Computed values

We ran r2SCAN on rhombohedral C2NbZr in R-3m, rhombohedral and found that its phonon-limited resistivity at 300 K along the best direction in r2SCAN is 20.34 μΩ cm.
We ran r2SCAN on Zr4ON in P-3m1 and found that its phonon-limited resistivity at 300 K along the best direction in r2SCAN is 38.17 μΩ cm, its ratio of the highest to the lowest resistivity by direction in r2SCAN is 1.61, its phonon-limited resistivity at 77 K by Ziman's formula is 5.83 μΩ cm, its rise of the phonon-limited resistivity with temperature at 300 K in r2SCAN is 0.394 % per K, its Drude lifetime of the electrons at 300 K in r2SCAN is 9.5 fs and its plasma energy in r2SCAN is 3.17 eV.
We ran r2SCAN on InSnTe2 in R-3m and found that its phonon-limited resistivity at 300 K along the best direction in r2SCAN is 55.69 μΩ cm, its ratio of the highest to the lowest resistivity by direction in r2SCAN is 1.11, its phonon-limited resistivity at 77 K by Ziman's formula in r2SCAN is 13.62 μΩ cm, its rise of the phonon-limited resistivity with temperature at 300 K in r2SCAN is 0.339 % per K, its Drude lifetime of the electrons at 300 K in r2SCAN is 3.8 fs and its plasma energy in r2SCAN is 4.67 eV.
When monoclinic N5Zr6 in C2/m, monoclinic is calculated with r2SCAN, the phonon-limited resistivity at 300 K along the best direction in r2SCAN is 38.21 μΩ cm.
When L12 NbRu3 in Pm-3m is calculated with r2SCAN, the phonon-limited resistivity at 300 K along the best direction in r2SCAN is 13.15 μΩ cm, the ratio of the highest to the lowest resistivity by direction in r2SCAN is 1.00, the phonon-limited resistivity at 77 K by Ziman's formula in r2SCAN is 2.01 μΩ cm, the rise of the phonon-limited resistivity with temperature at 300 K in r2SCAN is 0.361 % per K, the Drude lifetime of the electrons at 300 K in r2SCAN is 5.7 fs and the plasma energy in r2SCAN is 8.10 eV.
We ran r2SCAN on trigonal In2Rh2Sn in P-3m1, trigonal and found that its phonon-limited resistivity at 300 K along the best direction in r2SCAN is 9.81 μΩ cm, its ratio of the highest to the lowest resistivity by direction in r2SCAN is 1.55, its phonon-limited resistivity at 77 K by Ziman's formula in r2SCAN is 2.00 μΩ cm, its rise of the phonon-limited resistivity with temperature at 300 K in r2SCAN is 0.352 % per K, its Drude lifetime of the electrons at 300 K in r2SCAN is 15.1 fs and its plasma energy in r2SCAN is 5.39 eV.
When Ca2PtAg in P21/m is calculated with r2SCAN, the phonon-limited resistivity at 300 K along the best direction in r2SCAN is 8.10 μΩ cm.
We ran r2SCAN on WMo in P4/nmm and found that its phonon-limited resistivity at 300 K along the best direction in r2SCAN is 6.13 μΩ cm.
When hexagonal AlHfPt in P-62m, hexagonal is calculated with r2SCAN, the phonon-limited resistivity at 300 K along the best direction in r2SCAN is 33.31 μΩ cm.
When orthorhombic Ge5Ni3Pr2 in Ibam, orthorhombic is calculated with r2SCAN, the phonon-limited resistivity at 300 K along the best direction in r2SCAN is 23.29 μΩ cm.
We ran r2SCAN on trigonal Cl2NSc2 in P-3m1, trigonal and found that its phonon-limited resistivity at 300 K along the best direction in r2SCAN is 26.76 μΩ cm.
When orthorhombic As2CaCu in Pnma, orthorhombic is calculated with r2SCAN, the phonon-limited resistivity at 300 K along the best direction in r2SCAN is 43.44 μΩ cm, the ratio of the highest to the lowest resistivity by direction in r2SCAN is 3.63, the phonon-limited resistivity at 77 K by Ziman's formula in r2SCAN is 11.09 μΩ cm, the rise of the phonon-limited resistivity with temperature at 300 K in r2SCAN is 0.353 % per K, the Drude lifetime of the electrons at 300 K in r2SCAN is 7.6 fs and the plasma energy in r2SCAN is 3.25 eV.
We ran r2SCAN on orthorhombic Ir3Lu2Si5 in Ibam, orthorhombic and found that its phonon-limited resistivity at 300 K along the best direction in r2SCAN is 72.41 μΩ cm.
We ran r2SCAN on LaY3Se4 in P63/mmc and found that its phonon-limited resistivity at 300 K along the best direction in r2SCAN is 47.04 μΩ cm.
When monoclinic C2N3Zr8 in C2/m, monoclinic is calculated with r2SCAN, the phonon-limited resistivity at 300 K along the best direction in r2SCAN is 57.58 μΩ cm.
When orthorhombic Al6Pd5 in Immm, orthorhombic is calculated with r2SCAN, the phonon-limited resistivity at 300 K along the best direction in r2SCAN is 12.01 μΩ cm.
We ran r2SCAN on MgPt3Ga3 in R-3 and found that its phonon-limited resistivity at 300 K along the best direction in r2SCAN is 25.29 μΩ cm.
We ran r2SCAN on Au2InGa2 in P63/mmc and found that its phonon-limited resistivity at 300 K along the best direction in r2SCAN is 9.75 μΩ cm, its ratio of the highest to the lowest resistivity by direction in r2SCAN is 2.26, its phonon-limited resistivity at 77 K by Ziman's formula in r2SCAN is 2.45 μΩ cm, its rise of the phonon-limited resistivity with temperature at 300 K in r2SCAN is 0.346 % per K, its Drude lifetime of the electrons at 300 K in r2SCAN is 9.4 fs and its plasma energy in r2SCAN is 6.58 eV.
We ran r2SCAN on tetragonal AgIn2Y in I4/mmm, tetragonal and found that its phonon-limited resistivity at 300 K along the best direction in r2SCAN is 14.42 μΩ cm.
We ran r2SCAN on tetragonal P2Rh2Sr in I4/mmm, tetragonal and found that its phonon-limited resistivity at 300 K along the best direction in r2SCAN is 34.40 μΩ cm, its ratio of the highest to the lowest resistivity by direction in r2SCAN is 1.30, its phonon-limited resistivity at 77 K by Ziman's formula in r2SCAN is 5.83 μΩ cm, its rise of the phonon-limited resistivity with temperature at 300 K is 0.370 % per K, its Drude lifetime of the electrons at 300 K in r2SCAN is 6.9 fs and its plasma energy in r2SCAN is 4.35 eV.
When cubic C4TaZr3 in Pm-3m, cubic is calculated with r2SCAN, the phonon-limited resistivity at 300 K along the best direction in r2SCAN is 20.36 μΩ cm.
When tetragonal CoLaSi3 in I4mm, tetragonal is calculated with r2SCAN, the phonon-limited resistivity at 300 K along the best direction in r2SCAN is 26.04 μΩ cm.
When Rh4Zn3Sb in I4/mmm is calculated with r2SCAN, the phonon-limited resistivity at 300 K along the best direction in r2SCAN is 4.66 μΩ cm, the ratio of the highest to the lowest resistivity by direction in r2SCAN is 1.02, the phonon-limited resistivity at 77 K by Ziman's formula in r2SCAN is 0.75 μΩ cm, the rise of the phonon-limited resistivity with temperature at 300 K in r2SCAN is 0.359 % per K, the Drude lifetime of the electrons at 300 K in r2SCAN is 49.7 fs and the plasma energy in r2SCAN is 4.58 eV.
When Pr2Pd3Ge5 in Ibam is calculated with r2SCAN, the phonon-limited resistivity at 300 K along the best direction in r2SCAN is 37.58 μΩ cm.